tetragonal GdMo2Al4 (space group I4/mmm, tetragonal) was studied in DFT (r2SCAN), where its orbital-resolved DOS at E_F for Gd 5d (eV⁻¹ per Gd atom) equals 0.48, its orbital-resolved DOS at E_F for Gd 4f (eV⁻¹ per Gd atom) equals 0.018, its orbital-resolved DOS at E_F for Mo 4d (eV⁻¹ per Mo atom) equals 1.06 and its orbital-resolved DOS at E_F for Al 3p (eV⁻¹ per Al atom) equals 0.13.

Within DFT (r2SCAN), rhombohedral AuSn2As (space group R-3m, rhombohedral) is found to have an orbital-resolved DOS at E_F for Au 5d (eV⁻¹ per Au atom) of 0.061, an orbital-resolved DOS at E_F for Sn 5s (eV⁻¹ per Sn atom) of 0.081, an orbital-resolved DOS at E_F for Sn 5p (eV⁻¹ per Sn atom) of 0.30, an orbital-resolved DOS at E_F for As 4s (eV⁻¹ per As atom) of 0.032 and an orbital-resolved DOS at E_F for As 4p (eV⁻¹ per As atom) of 0.22.

Within DFT (r2SCAN), Mn3RhN antiperovskite is found to have an orbital-resolved DOS at E_F for Mn 3d (eV⁻¹ per Mn atom) of 0.38, an orbital-resolved DOS at E_F for Rh 4d (eV⁻¹ per Rh atom) of 0.38 and an orbital-resolved DOS at E_F for N 2p (eV⁻¹ per N atom) of 0.064.

tetragonal Mn2Ni9In (space group P4/mmm, tetragonal) was studied in DFT (r2SCAN), where its orbital-resolved DOS at E_F for Mn 3d (eV⁻¹ per Mn atom) equals 0.26, its orbital-resolved DOS at E_F for Ni 3d (eV⁻¹ per Ni atom) equals 0.51, its orbital-resolved DOS at E_F for In 5s (eV⁻¹ per In atom) equals 0.080 and its orbital-resolved DOS at E_F for In 5p (eV⁻¹ per In atom) equals 0.23.

Within DFT (r2SCAN), monoclinic La8PdGa2 (space group C2/m, monoclinic) is found to have an orbital-resolved DOS at E_F for La 5d (eV⁻¹ per La atom) of 0.76, an orbital-resolved DOS at E_F for La 4f (eV⁻¹ per La atom) of 0.090, an orbital-resolved DOS at E_F for Pd 4d (eV⁻¹ per Pd atom) of 0.15, an orbital-resolved DOS at E_F for Ga 4s (eV⁻¹ per Ga atom) of 0.022 and an orbital-resolved DOS at E_F for Ga 4p (eV⁻¹ per Ga atom) of 0.23.

Within DFT (r2SCAN), orthorhombic LaPtSn3 (space group Cmmm, orthorhombic) is found to have an orbital-resolved DOS at E_F for La 5d (eV⁻¹ per La atom) of 0.46, an orbital-resolved DOS at E_F for La 4f (eV⁻¹ per La atom) of 0.077, an orbital-resolved DOS at E_F for Pt 5d (eV⁻¹ per Pt atom) of 0.14, an orbital-resolved DOS at E_F for Sn 5s (eV⁻¹ per Sn atom) of 0.034 and an orbital-resolved DOS at E_F for Sn 5p (eV⁻¹ per Sn atom) of 0.16.

Within DFT (r2SCAN), Mg4GaSn2 (space group P1) is found to have an orbital-resolved DOS at E_F for Ga 4s (eV⁻¹ per Ga atom) of 0.039, an orbital-resolved DOS at E_F for Ga 4p (eV⁻¹ per Ga atom) of 0.55, an orbital-resolved DOS at E_F for Sn 5s (eV⁻¹ per Sn atom) of 0.046 and an orbital-resolved DOS at E_F for Sn 5p (eV⁻¹ per Sn atom) of 0.47.

Within DFT (r2SCAN), monoclinic Y3Pt4Ga2 (space group C2/m, monoclinic) is found to have an orbital-resolved DOS at E_F for Y 4d (eV⁻¹ per Y atom) of 0.61, an orbital-resolved DOS at E_F for Pt 5d (eV⁻¹ per Pt atom) of 0.19, an orbital-resolved DOS at E_F for Ga 4s (eV⁻¹ per Ga atom) of 0.050 and an orbital-resolved DOS at E_F for Ga 4p (eV⁻¹ per Ga atom) of 0.44.